Computed values

GaLaCaSi [No. 38] / r²SCAN / lattice parameter along the a axis 4.094 Å / b lattice parameter 4.557 Å / lattice constant c 11.15 Å
AlPtRuMo5 [No. 25], Pd dopant on a Pt site, 1 in 4 / SCAN+rVV10 / density of states within about 0.4 eV of the Fermi energy 0.570 states/eV per atom
ordered Cd0.25Zn0.75O [No. 4], neutral O-site vacancy (site 3 of 4), 32-atom cell, from the pure elements / HSE (remark: doubtful: it includes the strain energy of another functional's geometry) / defect formation energy 2.80 eV
Au2Ho [No. 139], (001) face, 4.5 Å film / r²SCAN / surface energy 0.92 J/m2
Ir4FeRu [No. 47], neutral Ir-site vacancy (next to 1 Fe, 7 Ir and 4 Ru), 36-atom cell, from the pure elements / PET-OMat-S (machine-learned potential) / defect formation energy 2.27 eV
Ir3MnNb2 [No. 10] / HSE / density of states within about 0.4 eV of the Fermi energy 0.415 states/eV per atom / spin polarisation near the Fermi level -37.52 % / maximum atom-resolved spin moment 3.939 μ_B
LaPt3Sb [I4mm], neutral Sb interstitial, 25-atom cell, from the pure elements / GGA-PBEsol (remark: doubtful: the cell, or its vacuum, may be too small for this result) / defect formation energy 1.33 eV
Al2InBP4 [No. 38], Zn dopant on a B site, 1 in 4 / HSE (remark: doubtful: it includes the strain energy of another functional's geometry) / substitution energy -1.29 eV
CuLaS2 [No. 156], (11-20) face, 8.1 Å film / HSE / surface energy 0.49 J/m2
beta-RbCrCl3 [C2/m], (100) surface, 6.0 Å film / r²SCAN+rVV10 (remark: not the ground state) / surface energy 0.21 J/m2
Ti4NiGaN2 [P-6m2], (11-20) surface, 7.4 Å film / BEEF-vdW / E_vac − EF 3.49 eV
Ta4TiC4 [No. 87] / OFR2 (remark: doubtful: it includes the strain energy of another functional's geometry) / ΔHf -0.78 eV/atom
Hg2ZnTe3 [P3m1], (11-20) surface, 9.0 Å film / GGA-PBEsol / surface energy 0.18 J/m2
PtCoW2 [No. 139], (100) face, 9.4 Å film / r²SCAN+rVV10 / computed band gap 0.00 eV
Ga3PAs2 [No. 20], neutral As-on-P antisite defect, 24-atom cell / r²SCAN+D3(BJ) / computed width of the largest electronic gap close to EF 1.345 eV / computed highest occupied to lowest unoccupied eigenvalue gap 1.345 eV
RaO [No. 194], (11-20) face, 15.5 Å film / HSE / CBM depth below vacuum 0.81 eV